crystal	space group	theory	ratio of absorption cross-section to particle volume for a small sphere suspended in water at wavelengths of 400 to 700 nm [μm²/μm³]	ratio of absorption cross-section to particle volume for a small sphere suspended in water at wavelengths of 700 to 1350 nm [μm²/μm³]
MgZr2Zn	Cm	r2SCAN	15	5.1